We ran vdW-DF2 on H2 adsorbed on Ru(0001), with a quarter layer of O in hcp hollows (2×2) (coverage 0.99 per nm², intact) (remark: not checked against measurements; partly dissociated, with a bond stretched by over 18%) and found that its electronic adsorption energy ΔE<sub>ads</sub>, exothermic negative is -0.21 eV. When a freestanding MoS<sub>2</sub> monolayer with adsorbed GaCl<sub>3</sub> (non-dissociative adsorption, θ = 0.72 nm⁻²) is calculated with r²SCAN+rVV10 (remark: not checked against measurements; counts from the monomer, though the vapour can be largely dimers), the electronic adsorption energy ΔE<sub>ads</sub>, exothermic negative is -0.66 eV. When SiH(NMe2)3 adsorbed on dried amorphous SiO2, with strained, exposed Si and 1.4 free OH per nm² (non-dissociative adsorption, θ = 0.69 nm⁻²) is calculated with r²SCAN+rVV10 (remark: this method missed its lab check; one small patch, and a learned potential made the glass; the surface is metastable, as it has a lower form; at best metastable, as a reacted form is lower in r2SCAN+rVV10), the electronic adsorption energy ΔE<sub>ads</sub>, exothermic negative is -1.73 eV. When imidazole adsorbed on Si0.5Ge0.5(100)-(2×1), with one H on each dimer atom (coverage 0.82 per nm², intact) is calculated with r²SCAN+rVV10 (remark: not checked against measurements; one random arrangement of the alloy), the electronic adsorption energy ΔE<sub>ads</sub>, exothermic negative is -0.33 eV. We ran rev-vdW-DF2//r²SCAN+rVV10 on Al(NMe2)3 adsorbed on bare anatase TiO2(101) (non-dissociative adsorption, θ = 0.86 nm⁻²) (remark: not checked against measurements; the gap nearly closes, so it's sensitive to the cell and method; counts from the monomer, though the vapour can be largely dimers; at best metastable, as a reacted form is lower in r2SCAN+rVV10) and found that its electronic adsorption energy ΔE<sub>ads</sub>, exothermic negative is -2.68 eV. We ran rev-vdW-DF2//r²SCAN+rVV10 on N2O adsorbed on fluorinated β-Ga2O3(010), with 2.9 terminal F and 8.7 bridging F per nm² (coverage 0.73 per nm², intact) (remark: not checked against measurements; the surface is metastable, as it has a lower form) and found that its electronic adsorption energy ΔE<sub>ads</sub>, exothermic negative is -0.45 eV. When a freestanding WS<sub>2</sub> monolayer with adsorbed NH<sub>2</sub> (non-dissociative adsorption, θ = 0.72 nm⁻²) is calculated with r²SCAN+rVV10 (remark: not checked against measurements), the electronic adsorption energy ΔE<sub>ads</sub>, exothermic negative is -0.18 eV. When HCl adsorbate on Si(110) with a complete Si–H termination layer (non-dissociative adsorption, θ = 0.80 nm⁻²) is calculated with RPA@PBEsol//r²SCAN+rVV10 (remark: not checked against measurements), the electronic adsorption energy ΔE<sub>ads</sub>, exothermic negative is -0.08 eV.